First-principles data

Q: What does PBEsol give for a (100)-oriented AsCdCo surface (P4/nmm, no. 129) (6.0 Å thick film)?
A: The net moment is 0.0 μB per atom.